carbon–tungsten neutral-atom pair in isolation, lowest electronic state found, head-on collision, by centre-of-mass energy by scalar-relativistic LDA (remark: not checked against measurements; lacks spin-orbit coupling, which matters here) → minimum internuclear distance at a collision energy of 1 eV 1.289 Å, minimum internuclear distance at a collision energy of 3 eV 1.256 Å, minimum internuclear distance at a collision energy of 10 eV 1.170 Å, minimum internuclear distance at a collision energy of 30 eV 1.031 Å, minimum internuclear distance at a collision energy of 100 eV 0.832 Å
boron–phosphorus neutral-atom pair in isolation, lowest electronic state found, head-on collision, by centre-of-mass energy by scalar-relativistic LDA (remark: not checked against measurements) → minimum internuclear distance at a collision energy of 1 eV 1.268 Å, minimum internuclear distance at a collision energy of 3 eV 1.220 Å, minimum internuclear distance at a collision energy of 10 eV 1.104 Å, minimum internuclear distance at a collision energy of 30 eV 0.920 Å, minimum internuclear distance at a collision energy of 100 eV 0.651 Å, minimum internuclear distance at a collision energy of 300 eV 0.4506 Å